First-principles data

[SevenNet-l3i5 (machine-learned potential)] Bi2ScAlO6 (P4/mmm, tetragonal) (remark: without LO-TO splitting): highest Γ-point phonon frequency = 778 cm⁻¹
[PET-OMat-S (machine-learned potential)] In2AlP3 (P3m1, trigonal): incompressibility = 65 GPa
[PBE] Hf2ZrTiO8 (Pmm2) (remark: doubtful): hole effective mass (harmonic mean over directions) = 1.222 mₑ
[PBEsol] Na2AlBC2 (P-6m2, hexagonal), pressure: 4 GPa: atomic volume = 11.9 Å³ per atom
[PET-OMat-S (machine-learned potential)] LiAuB2C2 (P-3m1, trigonal): formation energy = 0.00 eV per atom
[SevenNet-l3i5 (machine-learned potential)] LaYAl2O6 (R32) (remark: without LO-TO splitting): highest Γ-point phonon frequency = 720 cm⁻¹
[PBE] La4InSnSi4 (P4/m), at 1.5 GPa: atomic volume = 24.9 Å³ per atom
[r²SCAN] Mg2MnAlO5 (Ima2, orthorhombic): net spin moment = 0.44 μB/atom
[HSE06@PBE] InAlO3 (P6_3/mmc, hexagonal), ε_biax = -1.5% in the (0001) plane: theoretical electronic band gap = 4.16 eV
[PBE+D3(BJ)] Ta2WMoSe8 (P3m1, trigonal), uniaxially strained by -1.5% along [11-20]: atomic volume = 20.3 Å³ per atom
[PBEsol] InGaAlP3 (P3m1, trigonal): C13 = 42.27 GPa, C33 = 156.1 GPa, C44 = 36.97 GPa, VRH Poisson's ratio = 0.271, empirically estimated Vickers hardness = 6.341 GPa, longitudinal sound velocity vl (polycrystalline) = 5.901 km s⁻¹
[CHGNet 0.3.0 (machine-learned potential)] K2NiF4-type Sr2SnO4 (I4/mmm, tetragonal), ε_biax = -2% in the (001) plane: strain-induced change in total energy = 8.061 meV/atom, average in-plane stress (tensile positive) = -4.583 GPa
[r²SCAN] SnPb3Se2Te2 (C2/m, monoclinic): crystal density = 7.611 g/cc, ⟨dNN⟩ = 3.109 Å, lattice parameter along the a axis = 14.84 Å, lattice constant b = 4.466 Å, lattice parameter c = 7.706 Å, β (conventional cell) = 99.86 deg
[PBEsol] CdHg4S5 (R3m, rhombohedral), ε_biax = -0.8% in the (0001) plane: strain-induced change in total energy = 0.973 meV/atom, average in-plane stress (tensile positive) = -0.769 GPa
[PET-OMat-S (machine-learned potential)] Ag3Cu3In2 (Pmm2, orthorhombic) (remark: doubtful: it relaxed to a cell whose proportions differ from the given one's by over 8%): atomic volume = 18.0 Å³ per atom
[r²SCAN] Sr2SnHfO6 (P4/mmm, tetragonal), pressure: 8 GPa: lattice parameter along the a axis = 4.037 Å, lattice parameter c = 8.029 Å, crystal density = 7.212 g/cc, ⟨dNN⟩ = 2.175 Å, avg. NN distance at the Sn site (6 neighbors) = 2.011 Å
[MACE-MPA-0 (machine-learned potential)] HgInO2 (P6_3/mmc, hexagonal): atomic volume = 16.6 Å³ per atom
[PBEsol] ScPdSn (F-43m), on the lattice of ThPdSn (remark: without LO-TO splitting): highest Γ-point phonon frequency = 142 cm⁻¹
[GLLB-SC] Bi2BrICl4, sheet, +1.5% biaxial strain in its plane: hole effective mass (harmonic mean over directions) = 4.302 mₑ
[PBEsol] MnFePd6 (Fm-3m): crystal density = 10.96 g/cc, ⟨dNN⟩ = 2.717 Å, lattice parameter along the a axis = 7.686 Å, avg. NN distance at the Pd site (12 neighbors) = 2.717 Å
[Stillinger-Weber (force field)] CdZn5S5Se (P3m1, trigonal): Voigt–Reuss–Hill shear modulus = 31.74 GPa, Young's modulus (Voigt–Reuss–Hill average) = 84.22 GPa, C11 = 124.7 GPa, C12 = 57.74 GPa, C13 = 57.60 GPa, C33 = 134.7 GPa
[PBE] Al2SeS, two-dimensional crystal: ionization potential (IP) = 6.02 eV
[revPBE] Cs2IBr (P4/mmm, tetragonal) (remark: doubtful): hole effective mass (harmonic mean over directions) = 1.363 mₑ
[PBEsol] In4PAs3 (Amm2, orthorhombic) (remark: doubtful): Voigt–Reuss–Hill shear modulus = 23.37 GPa, Young's modulus (Voigt–Reuss–Hill average) = 61.82 GPa, VRH Poisson's ratio = 0.323, empirically estimated Vickers hardness = 3.528 GPa, longitudinal sound velocity vl (polycrystalline) = 4.067 km s⁻¹, polycrystalline transverse sound velocity = 2.080 km s⁻¹